Computed values

Within DFT (PBEsol), a sheet of SbNbC2 (-2.4% uniaxial strain in its plane, at right angles to a shortest lattice vector) is found to have a theoretical direct band gap of 1.542 eV.

Within DFT (r2SCAN), NaNbS₃ (R3c, #161) is found to have a hole conductivity effective mass (directional harmonic mean) of 0.967 mₑ.

Fe2PtNi (Pmmm) was studied in WC, where its magnetic moment equals 1.58 Bohr magnetons per atom.

Within MACE-MPA-0+D3(BJ) (machine-learned potential), Zn3Bi2S2Cl8 (C2/m) (-1.5% biaxial strain in the (001) plane) is found to have a total energy per atom referenced to zero strain of 2.437 meV atom⁻¹ and a mean in-plane stress σ∥ (positive = tensile) of -1.121 GPa.